Computed values

When monoclinic Gd5C2Cl9 [P2_1/c] is calculated with r²SCAN, the theoretical E_gap is 0.85 eV.

We ran G0W0 with spin-orbit coupling on orthorhombic BaIn2Sb4 [Pnma] and found that its theoretical E_gap is 0.53 eV. In the lab, BaIn2Sb4 (Pnma) shows a band gap of 0.1 eV (approximate).